First-principles data

At the DFT (r2SCAN) level, a Ga atom (bonded to 5 O; 3.78 Å from the defect) at an O vacancy holding one H (charge -1; as H on metal; the missing O was bonded to 3 In; nearest metals In at 1.8 Å, In at 2.0 Å, In at 2.5 Å, Zn at 2.6 Å and In at 3.6 Å) in amorphous In-Ga-Zn-O (In:Ga:Zn = 3:1:1) (remark: such values missed their lab check; a learned potential made the glass; metals trap two of the electrons, and in HSE06 such forms are almost never as stable as charge +1) shows a ⁷¹Ga C_Q of 14.9 MHz and a η (EFG) of 0.20.
According to ωB97M-V//ωB97X-D3(BJ), gaseous ReF4 (name: rhenium tetrafluoride) (remark: a ground state's spin is unsure) has a Re 5d contribution to the orbital occupied by the extra electron at the optimized anion geometry of 67 %, a Re 6s contribution to the orbital occupied by the extra electron at the optimized anion geometry of 32 % and an RMS orbital radius of the additional electron in the relaxed negative ion of 1.4 Å.
According to DFT (r2SCAN), an O atom (bonded to 2 In, 1 Ga and 1 Zn; 2.88 Å from the defect) at an O vacancy (charge 0; the missing O was bonded to 3 In and 1 Ga; nearest metals Ga at 1.8 Å, In at 2.0 Å, In at 2.3 Å, In at 2.6 Å and Ga at 3.6 Å) in amorphous form of InGaZnO4 (remark: not checked against measurements; a learned potential made the glass; it may ionize in a larger cell; with the core hole its sign may differ) has an initial-state O 1s core-level binding energy shift relative to the O average in the defect-free film of -0.41 eV and an initial-state O 1s core-level binding energy shift relative to the same atom in the defect-free structure of 0.07 eV.
According to DFT (r2SCAN), Sr-doped monoclinic Hf0.5Zr0.5O2 (P21/c) with Sr on 6.25% of cation sites and charge-compensating vacancies on 3.12% of O sites (fully relaxed Hf15Zr15Sr2O62 supercell, one special quasi-random structure) (remark: not checked against measurements) has a shortest pseudocubic lattice parameter of 5.140 Å, a b_pc (a_pc ≤ b_pc ≤ c_pc) of 5.244 Å and a longest pseudocubic lattice parameter of 5.324 Å.